DFT results

CuY2RbTe4 (Cmcm, No. 63) / r²SCAN+rVV10 / ΔHf: -1.4 eV/atom